Simulation summary

We ran DFT (PBEsol) on strontium orthosilicate (Sr₂SiO₄) (P2₁/m, No. 11) and found that its Voigt–Reuss–Hill shear modulus is 26.23 GPa, its VRH-averaged elastic modulus E is 69.49 GPa, its Hill-averaged Poisson ratio is 0.325, its polycrystalline longitudinal elastic wave velocity vl is 4.822 km/s and its transverse elastic wave velocity in the polycrystal is 2.457 km/s.
We ran r2SCAN meta-GGA on ZnAlAsSe (R3m, No. 160) (-0.5% isotropic strain within the (0001) plane) and found that its E_strain is 0.581 meV atom⁻¹ and its mean in-plane normal stress in the tension-positive convention is -0.771 GPa.
When Al₂SbBi (I4̄2d, No. 122) is calculated with DFT-LDA, the volume is 29.7 Å^3/atom.
When Ag2TiSeTe2 (Cmc21) is calculated with r2SCAN meta-GGA, the wavenumber of the lowest-lying optical phonon at the Brillouin zone centre (negative if imaginary) is 21.45 cm⁻¹.
When ThCl4 (I41/amd) is calculated with HSE06 hybrid DFT, the computed E_gap is 5.39 eV.
We ran HSE06 hybrid DFT on SnZnSe₂ (P6₃mc, No. 186) and found that its computed minimum direct band gap is 1.164 eV and its directionally averaged hole effective mass (harmonic mean) is 0.367 m₀.
When Y₂LuAlO (P4/mmm, No. 123) is calculated with DFT (PBEsol) (remark: doubtful: the cell and its end members may not have kept one structure), the ΔH_mix relative to Y₃AlO (Pm3̄m) and Lu₃AlO (Pm3̄m) is 0.176 meV atom⁻¹.
We ran DFT-LDA on rubidium hydrosulfide (RbHS) (P2₁/m, No. 11) (+1.5% isotropic strain within the (010) plane) and found that its computed E_gap is 2.90 eV.
We ran SevenNet-l3i5 (machine-learned potential) on LiLa₂RuO₆ (C2/m, No. 12) (remark: not the ground state; without LO-TO splitting) and found that its highest phonon wavenumber at q = 0 (without LO–TO splitting) is 641 cm⁻¹.
When CsPdBr3 (C2/m) is calculated with r2SCAN meta-GGA, the lattice parameter a is 7.491 Å, the unit-cell parameter b is 10.87 Å, the unit cell dimension c is 9.261 Å, the mass density is 4.239 g/cm³, the average distance from each atom to its closest neighbor is 2.677 Å and the cell angle beta (conventional cell) is 95.31 °.
When MgHg3Se2Te2 (Cmm2) is calculated with DFT (PBEsol), the mass density is 6.953 g/cm³, the average distance from each atom to its closest neighbor is 2.669 Å, the lattice parameter a is 8.864 Å, the unit-cell parameter b is 8.924 Å, the unit cell dimension c is 6.275 Å and the average distance from the Mg site to its 4 nearest neighbors is 2.690 Å.
We ran HSE06 hybrid DFT on SrZrO₂Se (P4mm, No. 99) and found that its conduction-band effective mass is 0.49 m₀.